Simulation summary

HSE12s gives Al5 As2 P2 Sb1 (Cm) a calculated min. direct gap of 1.589 eV.

HSE06 hybrid DFT predicts that the (001) surface of LaSbO4 (I41/a) (11.6 Å film) has a calculated min. direct gap of 4.597 eV.

MVS predicts that Mg2 O4 Zr1(010) surface (C2/m) (6.6 Å slab) has a calculated min. direct gap of 4.137 eV.

HSE06+D3 predicts that Ca1 Cd1 I4 (C2/m) has a calculated min. direct gap of 3.376 eV.

HISS gives K1 P1 Zn1(11-20) surface (P6_3/mmc) (10.1 Å slab) a calculated min. direct gap of 2.231 eV.

GAM gives Na2 Pt1 S2(010) surface (Immm) (9.9 Å slab) (remark: doubtful: the gap is so narrow that the bands may be crossed or inverted) a calculated min. direct gap of 0.584 eV.

DFT-LDA predicts that Cd2 In2 O5(11-20) surface (R3m) (7.1 Å slab) has a calculated min. direct gap of 0.585 eV.

SG4 predicts that O1 Se1 Zn2(110) surface (I-42d) (3.6 Å slab) has a calculated min. direct gap of 2.596 eV.

HSE06 hybrid DFT predicts that Hf1 La2 Mg1 O6(11-20) surface (R-3) (5.7 Å slab) has a calculated min. direct gap of 5.001 eV.

HSE06 hybrid DFT predicts that a (10-11)-oriented slab of Li2 Na2 Pb1 Sb2 (approximately 8 Å thick, indexed in the ordered unit cell, with Ag on the outermost Li sites) has a calculated min. direct gap of 0.962 eV.

HSE06 hybrid DFT gives Cd1 Hg2 Se2 Te1(100) surface (Cmc2_1) (19.8 Å slab) a calculated min. direct gap of 1.055 eV.

HSE06 hybrid DFT gives the (010) surface of BaCu2Sb2Se6 (P-1) (20.4 Å film) a calculated min. direct gap of 1.336 eV.

WC gives zirconium(IV) fluoride(001) surface (P2_1/c) (15.3 Å slab) a calculated min. direct gap of 4.824 eV.

DFT (PBEsol) predicts that ordered Cs0.2Rb0.8I(100) surface (Immm) (7.8 Å slab) has a calculated min. direct gap of 3.261 eV.

HSE06 hybrid DFT predicts that Br1 Ca2 H3 (P-3m1) has a calculated min. direct gap of 2.860 eV.

HISS gives a nanosheet of In1 Sb1 Se1 (Pm) (2L) a calculated min. direct gap of 1.980 eV and a directionally averaged hole effective mass (harmonic mean) of 1.548 m_e.